orthorhombic Ni2Si (space group #62), randomly distributed substitutional Si on Ni sites, concentration 9% on the nickel sublattice, 6.2 per 100 sites overall by DFT (PBEsol) → closest Si···Si contact 2.37 Å, minimum Si–Ni nearest-neighbor distance 2.20 Å, closest Ni···Ni contact 2.38 Å